PBEsol predicts that a NaLi2H3(10-10) slab (space group P-3m1, #164) (7.9 Å film) has a film thickness (nucleus to nucleus) of 7.092 Å and a minimum atomic pair distance r_min of 1.764 Å.

r2SCAN gives the (11-20) surface of SrGaSiH (space group P3m1) (8.4 Å film) a film thickness (nucleus to nucleus) of 8.651 Å.

PBEsol predicts that a NiAs-type nickel(II) telluride(10-10) slab (space group P6_3/mmc, #194) (13.8 Å film) (remark: doubtful) has a film thickness (nucleus to nucleus) of 12.53 Å.

PBEsol gives the (11-20) surface of Li2HCl (space group R-3m) (8.3 Å film) a film thickness (nucleus to nucleus) of 7.170 Å and a minimum atomic pair distance r_min of 1.922 Å.

PBE predicts that a fluorite-type titanium hydride(111) slab (12.8 Å film) has a film thickness (nucleus to nucleus) of 11.99 Å and a minimum atomic pair distance r_min of 1.894 Å.

PBEsol predicts that a Rb4HCl3(110) slab (space group P4/mmm, #123) (9.7 Å film) has a film thickness (nucleus to nucleus) of 6.529 Å and a minimum atomic pair distance r_min of 2.906 Å.

r2SCAN gives a t-hafnium oxide(100) slab (5.3 Å film) a film thickness (nucleus to nucleus) of 3.743 Å and a minimum atomic pair distance r_min of 2.024 Å.

PBEsol gives a rock-salt rubidium hydride(110) slab (space group Fm-3m, #225) (4.2 Å film) a film thickness (nucleus to nucleus) of 1.883 Å and a minimum atomic pair distance r_min of 2.700 Å.

PBEsol gives a tellurium-I(0001) slab (18.0 Å film) a film thickness (nucleus to nucleus) of 15.35 Å.

PBEsol gives the (11-20) surface of LaCuO3 (space group R-3c) (11.0 Å film) (remark: doubtful: the cells may differ in a second way, such as a distortion that only some of them made, so their differences needn't come from the stated change) a film thickness (nucleus to nucleus) of 10.16 Å.

r2SCAN predicts that a KH2N(100) slab (space group P4_2/ncm, #138) (12.4 Å film) has a film thickness (nucleus to nucleus) of 12.81 Å and a minimum atomic pair distance r_min of 1.027 Å.

PBEsol gives an ordered Hf0.5Ti0.5O2(010) slab (space group Pc, #7) (5.3 Å film) a film thickness (nucleus to nucleus) of 4.372 Å.

PBE predicts that a CaGaGeH(11-20) slab (space group P3m1, #156) (4.2 Å film) has a film thickness (nucleus to nucleus) of 4.263 Å and a minimum atomic pair distance r_min of 1.712 Å.

r2SCAN predicts that a HCdOCl(11-20) slab (space group P6_3mc, #186) (7.3 Å film) has a film thickness (nucleus to nucleus) of 6.165 Å and a minimum atomic pair distance r_min of 0.964 Å.

r2SCAN gives an actinium dihydride(111) slab (space group Fm-3m, #225) (13.5 Å film) a film thickness (nucleus to nucleus) of 11.94 Å and a minimum atomic pair distance r_min of 2.441 Å.

r2SCAN gives a LiHg3(0001) slab (space group P6_3/mmc, #194) (9.6 Å film) a film thickness (nucleus to nucleus) of 7.451 Å.

PBEsol predicts that a Na2HF(110) slab (space group P4/mmm, #123) (4.7 Å film) has a film thickness (nucleus to nucleus) of 2.492 Å and a minimum atomic pair distance r_min of 2.296 Å.

PBE predicts that a Sr2FeH6(111) slab (space group Fm-3m, #225) (8.6 Å film) (remark: doubtful) has a film thickness (nucleus to nucleus) of 6.285 Å and a minimum atomic pair distance r_min of 1.624 Å.

r2SCAN gives a Ca3H2I4(100) slab (space group I4/mmm, #139) (4.5 Å film) a film thickness (nucleus to nucleus) of 4.219 Å and a minimum atomic pair distance r_min of 2.045 Å.

PBEsol predicts that a calcium hydride fluoride(110) slab (space group F-43m, #216) (5.7 Å film) has a film thickness (nucleus to nucleus) of 4.001 Å and a minimum atomic pair distance r_min of 2.227 Å.

PBEsol gives a PTaC2(11-20) slab (space group R3m, #160) (6.1 Å film) a film thickness (nucleus to nucleus) of 4.670 Å.

PBEsol predicts that the (100) surface of KGaF4 (space group I-4m2) (11.2 Å film) has a film thickness (nucleus to nucleus) of 10.03 Å.

r2SCAN gives a Cs2PtH3F3(110) slab (space group Fmm2, #42) (9.3 Å film) a film thickness (nucleus to nucleus) of 8.665 Å and a minimum atomic pair distance r_min of 1.535 Å.

PBEsol predicts that a K2PtH4(100) slab (space group I4/mmm, #139) (8.5 Å film) has a film thickness (nucleus to nucleus) of 7.881 Å and a minimum atomic pair distance r_min of 1.637 Å.